Calculated properties

OsAl (space group Pm-3m) / r2SCAN (remark: not checked against measurements) / area-normalized bulk ballistic conductance G_bal/A along [100] at 300 K: 1.26 ×10¹⁵ S/m²
Pt2Si (space group I4/mmm) / r2SCAN (remark: not checked against measurements) / area-normalized bulk ballistic conductance G_bal/A along [100] at 300 K: 0.497 ×10¹⁵ S/m²